According to PBEsol, jadeite (NaAlSi2O6) (C2/c) has a mean nearest-neighbour (NN) distance of sodium for a coordination number of 6 of 2.388 Å.
At the PBEsol level, natrite (Na2CO3) shows a mean nearest-neighbour (NN) distance of sodium for a coordination number of 6 of 2.469 Å.
At the PBE level, LiNa2N3C3O3 (Cm, No. 8) shows a mean nearest-neighbour (NN) distance of sodium for a coordination number of 6 of 2.481 Å.